## intermetallic HfMnZn2 (I4/mmm)
r2SCAN meta-GGA results
net spin moment: 0.0 Bohr magnetons per atom

## praseodymium cobalt oxide Pr2Co2O7 (Fd-3m)
r²SCAN+U results
theoretical density: 6.44 g/cm3
energy above the lowest-energy combination of other phases: 176 meV atom⁻¹